Computed values

[r²SCAN] Ca2TeO5 (C2/c): volume = 12.8 Å³ per atom
[r2SCAN+rVV10] CdSn2As2 (R-3m, rhombohedral) (remark: metallic, and in good metals electrons carry most of the heat): bulk over shear modulus = 2.21, longitudinal sound speed = 3.71 km/s, transverse sound speed = 1.97 km/s, mean sound speed = 2.20 km/s, Debye temperature = 226 K, minimum lattice thermal conductivity = 0.51 W/(m K)
[r²SCAN] Au5Zn5Ga2 (P-1, triclinic): states at the Fermi level per eV per atom of its element (Au 5d) = 0.070, states at the Fermi level per eV per atom of its element (Zn 3d) = 0.006, states at the Fermi level per eV per atom of its element (Ga 4s) = 0.094, states at the Fermi level per eV per atom of its element (Ga 4p) = 0.44
[r²SCAN] Hf2MoCu (P4/mmm): nearest neighbours (Hf–Mo) = 2.82 Å, nearest neighbours (Hf–Cu) = 2.85 Å